Calculated properties

## P substituting for Si at the (211) twin boundary in C11b MoSi2, substituting on the most compressed Si site, one solute atom per 0.85 nm²
r2SCAN results
remark: not checked against measurements
segregation energy from substitutional solution in the MoSi$_{2}$ bulk (negative when the solute is bound): -0.34 eV